Computed values

According to GGA-PBE, InGaAlSb3 in #156 (remark: doubtful) has an arithmetic mean of the Voigt and Reuss shear moduli of 22.26 GPa, a VRH Young's modulus of 56.91 GPa, a C11 of 73.88 GPa, a C12 of 32.22 GPa, a C13 of 21.84 GPa and a C33 of 85.46 GPa.

At the MACE-MPA-0 (machine-learned potential) level, ZrGeSi2N4O2 in P1 shows an arithmetic mean of the Voigt and Reuss shear moduli of 45.20 GPa, a VRH Young's modulus of 115.3 GPa, a frequency of the highest optical mode at Γ in the computed cell of 889.5 cm^-1, a ΔE_mix vs. Cm GeSiN2O and Cm ZrSiN2O of 57.78 meV atom⁻¹, a VRH Poisson's ratio of 0.275 and a longitudinal sound velocity v_l (polycrystalline) of 6.295 km/s.

At the EAM (force field) level, NiCuAg in #63 shows an arithmetic mean of the Voigt and Reuss shear moduli of 27.65 GPa, a VRH Young's modulus of 76.90 GPa, a frequency of the highest optical mode at Γ in the computed cell of 227.3 cm^-1, a ΔE_mix vs. I4/mmm NiCu2 and I4/mmm NiAg2 of 46.22 meV atom⁻¹, a VRH Poisson's ratio of 0.391 and a longitudinal sound velocity v_l (polycrystalline) of 4.083 km/s.

According to PET-OMAD-S (machine-learned potential), Pt3CuAl4 in #146 has an arithmetic mean of the Voigt and Reuss shear moduli of 60.52 GPa, a VRH Young's modulus of 161.8 GPa, a C11 of 252.3 GPa, a C12 of 125.8 GPa, a C13 of 123.4 GPa and a C33 of 237.9 GPa.

At the PET-OMat-S (machine-learned potential) level, Mn2SeTe in #160 (remark: not the ground state) shows an arithmetic mean of the Voigt and Reuss shear moduli of 11.22 GPa, a VRH Young's modulus of 30.44 GPa, a C11 of 52.89 GPa, a C12 of 26.57 GPa, a C13 of 25.04 GPa and a C33 of 58.53 GPa.

At the SevenNet-0 (machine-learned potential) level, Y3AlO6 in #146 shows an arithmetic mean of the Voigt and Reuss shear moduli of 64.85 GPa, a VRH Young's modulus of 168.7 GPa, a C11 of 268.8 GPa, a C12 of 134.2 GPa, a C13 of 87.38 GPa and a C33 of 168.7 GPa.

At the PET-OMAD-S+D3(BJ) (machine-learned potential) level, Hf2S3Se in #8 shows an arithmetic mean of the Voigt and Reuss shear moduli of 32.77 GPa, a VRH Young's modulus of 79.48 GPa and a VRH Poisson's ratio of 0.213.

At the PET-OMat-S (machine-learned potential) level, NaLiNb2O6 in #146 shows an arithmetic mean of the Voigt and Reuss shear moduli of 33.97 GPa, a VRH Young's modulus of 88.41 GPa, a ΔE_mix vs. R-3 LiNbO3 and R-3 NaNbO3 of 9.390 meV atom⁻¹, a VRH Poisson's ratio of 0.301, a longitudinal sound velocity v_l (polycrystalline) of 5.387 km/s and a transverse wave speed c_T in a polycrystalline solid of 2.873 km/s.

At the SevenNet-0 (machine-learned potential) level, Hf3ZrO8 in P1 shows an arithmetic mean of the Voigt and Reuss shear moduli of 87.09 GPa, a VRH Young's modulus of 222.6 GPa, a frequency of the highest optical mode at Γ in the computed cell of 703.8 cm^-1, a ΔE_mix vs. P21/c HfO2 and P21/c ZrO2 of -0.477 meV atom⁻¹, a VRH Poisson's ratio of 0.278 and a longitudinal sound velocity v_l (polycrystalline) of 5.648 km/s.

At the MACE-MPA-0 (machine-learned potential) level, Sn2SiGeO8 in #71 shows an arithmetic mean of the Voigt and Reuss shear moduli of 113.0 GPa, a VRH Young's modulus of 286.3 GPa, a frequency of the highest optical mode at Γ in the computed cell of 777.1 cm^-1, a ΔE_mix vs. Cmmm SnGeO4 and Cmmm SnSiO4 of 2.442 meV atom⁻¹, a VRH Poisson's ratio of 0.267 and a longitudinal sound velocity v_l (polycrystalline) of 7.658 km/s.

According to WC, Al2S3 in #167 has an arithmetic mean of the Voigt and Reuss shear moduli of 56.82 GPa, a VRH Young's modulus of 143.6 GPa, a C11 of 181.7 GPa, a C12 of 67.45 GPa, a C13 of 58.15 GPa and a C33 of 181.7 GPa.

According to SevenNet-l3i5 (machine-learned potential), Sc3InSi4O14 in #5 has an arithmetic mean of the Voigt and Reuss shear moduli of 67.06 GPa, a VRH Young's modulus of 176.0 GPa, a frequency of the highest optical mode at Γ in the computed cell of 1107 cm^-1 and a ΔE_mix vs. C2/m In2Si2O7 and C2/m Sc2Si2O7 of 3.552 meV atom⁻¹.

At the PET-OMat-S (machine-learned potential) level, La4Au2CuAgAl12 in I4mm shows an arithmetic mean of the Voigt and Reuss shear moduli of 45.95 GPa, a VRH Young's modulus of 115.9 GPa, a frequency of the highest optical mode at Γ in the computed cell of 332.7 cm^-1 and a ΔE_mix vs. P4mm La2AuAgAl6 and P4mm La2AuCuAl6 of -0.758 meV atom⁻¹.

At the MACE-MPA-0 (machine-learned potential) level, Na2BiSbSe4 in #74 shows an arithmetic mean of the Voigt and Reuss shear moduli of 18.92 GPa, a VRH Young's modulus of 48.00 GPa, a frequency of the highest optical mode at Γ in the computed cell of 180.8 cm^-1 and a ΔE_mix vs. Fd-3m NaBiSe2 and Fd-3m NaSbSe2 of -2.007 meV atom⁻¹.

According to r2SCAN meta-GGA, Sn3PbSe2S2 in #123 has an arithmetic mean of the Voigt and Reuss shear moduli of 30.98 GPa, a VRH Young's modulus of 78.53 GPa, a VRH Poisson's ratio of 0.267, a longitudinal sound velocity v_l (polycrystalline) of 3.981 km/s, a transverse wave speed c_T in a polycrystalline solid of 2.244 km/s and a θ_D from elastic constants of 249.3 K.

At the MACE-MPA-0 (machine-learned potential) level, YZrCo6B4 in P6/mmm shows an arithmetic mean of the Voigt and Reuss shear moduli of 118.0 GPa, a VRH Young's modulus of 300.8 GPa, a C11 of 366.6 GPa, a C12 of 151.5 GPa, a C13 of 157.6 GPa and a C33 of 339.8 GPa.